* antipolar orthorhombic (Pbca) ZrO2 with Y on 12.5% of the cation sites and compensating vacancies on 3.12% of the O sites, with the dopants filling adjacent cation planes in turn, normal to the polar phase's c axis, fully relaxed Zr28Y4O62 supercell: HSE06 on r2SCAN+rVV10 geometries (remark: not checked against measurements) calculated E_gap (counting any defect levels) 5.2 eV
* near-interface Si dangling bond backed by three C, Al2O3 on 4H-SiC(0001), 0.8 Å into the 4H-SiC from interface 1, the Si face, (0001), of 4H-SiC against Al2O3, total charge 0, reaction: Si• + H2O → Si-OH + H: LC-ωPBE (remark: one path at one site in one model; an end point may not be fully relaxed; not checked against measurements) ΔEIS vs. DB⁰ + H2O(g) 0.05 eV
* wurtzite AlN doped with 25% Sc on the cation sites, single-domain, fully relaxed Al36Sc12N48 supercell, one special quasi-random structure: r2SCAN+rVV10 piezo coefficient d33 14.8 pm/V, piezo coefficient d31 -5.5 pm/V, piezo coefficient d15 -2.5 pm/V, d33,f (clamped film, along c) 9.06 pm/V
* amorphous silicon oxycarbide with 9% C and no H (modelled as Si42C10O64), one H2 molecule, at one cell's lowest site, centred 3 Å from the nearest atom of the undisturbed glass, closest contacts H to O 2.71 Å and H to O 2.94 Å, at rest: r2SCAN+rVV10 (remark: the glass is a bond-switching model) QTAIM charge of the molecule 0.00 e, molecular bond length d 0.747 Å, largest shift in position of a host atom 0.01 Å, glass deformation energy E_def 0.00 eV
* reaction CO* → C* + O* on Al-terminated θ-CuAl2(001): r2SCAN+rVV10//rev-vdW-DF2 (remark: not checked against measurements) ΔE_rxn (species adsorbed separately) -2.29 eV
* gaseous SiH3(NEt2): PBE0-D3(BJ) minimum Si-H distance from the central atom to a ligand 1.486 Å, max. Si-H bond length (central atom to ligand) 1.497 Å, interatomic distance between the central silicon atom and the nitrogen atom of the ligand 1.716 Å, IAO charge on the central Si 0.78 e, q_Bader(Si), central atom 2.83 e
* bare TiN (100) substrate, Si atom (in H9NSi3; bonded to 3 H and N) of reacted trisilylamine (rearranged), surface concentration Γ = 0.86 nm⁻²: r2SCAN+rVV10 (remark: other products may be lower) Si-H bond length (min) 1.48 Å, maximum bond distance r_max(Si–H) 1.51 Å, r(Si-N) 1.73 Å, height above the topmost non-hydrogen atom of the adsorbate-free surface 3.0 Å
* Mg-Mo co-doped wurtzite GaN with 12.5% Mg and 4.17% Mo on the cation sites, zero stress, one Ga40Mg6Mo2N48 special quasirandom structure (SQS): HSE06 (remark: not checked against measurements) thickness-extensional coupling factor squared, k_t² 2.2 %
* iridium (space group Fm-3m, #225), [010]-oriented step edge on the (100) face, vicinal model: unreconstructed (501), single-height steps, terrace width = 9.6 Å: GGA-PBEsol E_step(unrelaxed) − E_step(relaxed) per step period 159 meV, total coordination deficit per step period relative to the terraces (r_cut = 3.25 Å) 2, step-edge repeat length 3.84 Å, height difference between adjacent terraces 1.92 Å
* isolated neutral V–Ga diatomic system, Φ = V/VC, with VC the bare-nucleus Coulomb repulsion, lowest electronic state found: scalar-relativistic r2SCAN (remark: not checked against measurements; r2SCAN's free V atom has a configuration that isn't the lowest in CCSD(T)) screening function at r = 0.9 Å 0.0130, screening function at r = 1 Å 0.00920, screening function at r = 1.1 Å 0.00642, screening function at r = 1.2 Å 0.00448, screening function at r = 1.3 Å 0.00315, screening function at r = 1.4 Å 0.00221
* gas-phase EI fragmentation TaFCl2 + e⁻ → [TaCl2]⁺ + F + 2e⁻: CCSD(T)//ωB97X-D3(BJ) (remark: not checked against measurements; a ground state's spin is unsure) thermochemical reaction threshold ΔE(0 K) 14.24 eV
* amorphous In-Ga-Zn-O (In:Ga:Zn = 1:1:2), O atom (bonded to 1 Ga and 3 Zn; 2.64 Å from the defect) at interstitial H (charge -1; as H on metal; nearest metals Ga at 1.7 Å, In at 1.9 Å, Zn at 2.7 Å, In at 3.1 Å and Zn at 3.2 Å): r²SCAN (remark: not checked against measurements; a learned potential made the glass; usually not the lowest form at this charge; without the cell's charged background, about 0.2 eV higher per unit of positive charge; with the core hole its sign may differ) ΔEB(O 1s, initial state) with respect to the pristine-film O average 0.25 eV, O 1s binding energy shift in the initial-state approximation, relative to the same atom without the defect -0.21 eV